DFT results

PET-MAD-S 1.6 (machine-learned potential) run on Rb₂Cd₂PAs (space group P3m1, No. 156) finished: enthalpy of formation = -0.41 eV per atom
TM run on Ni₁₂In₂AlGa (space group I4/mmm, No. 139) (remark: doubtful: it includes the strain energy of another functional's geometry) finished: enthalpy of formation = -0.23 eV per atom
HSE run on cubic perovskite BaMoO3 (space group Pm-3m) finished: enthalpy of formation = -2.35 eV per atom [lab value: formation enthalpy = -1234 kJ/mol]
r²SCAN run on NbPtIn (space group P-62m, No. 189) finished: a-axis lattice constant = 7.749 Å, c-axis lattice parameter = 3.095 Å, mass density = 12.47 g/cc, average nearest-neighbor distance = 2.788 Å
r²SCAN run on Ca₄NiSe₆ (space group R-3c, No. 167) (remark: doubtful: the gap is so narrow that the bands may be inverted) finished: direction-averaged hole mass mh (harmonic mean) = 0.399 m0
LDA run on MgPt₂Ni (space group P4/mmm, No. 123), spins alternating (001) planes finished: density of states N(E) averaged over approximately EF ± 0.4 eV = 0.977 states/eV per atom, maximum site-projected spin moment = 0.000 μB
LDA run on Mg5ZnS2Te4 (space group P3m1) finished: direction-averaged hole mass mh (harmonic mean) = 0.455 m0
optPBE-vdW run on bismuth trichloride (space group Pmmn, No. 59) finished: median ħω of optical transitions = 5.160 eV
MACE-MPA-0 (machine-learned potential) run on AlB2-type MnB2 (space group P6/mmm) (remark: not the ground state; doubtful: it relaxed to a cell whose proportions differ from the given one's by over 8%) finished: shear modulus (VRH average) = 169.8 GPa, Hill Young's modulus EH = 414.4 GPa, C11 = 567.4 GPa, C12 = 188.8 GPa, C13 = 147.9 GPa, C33 = 275.8 GPa
rev-vdW-DF2 run on WSn2Se6 (space group P-6m2) finished: enthalpy of formation = -0.14 eV per atom
optB88-vdW run on RbZnP (space group P-6m2, No. 187) finished: conduction-band effective mass = 0.12 m0
HSE06+D3 run on Ga₂IBr (space group C2/m, No. 12), -1.6% biaxial strain in the (001) plane finished: calculated energy band gap = 1.28 eV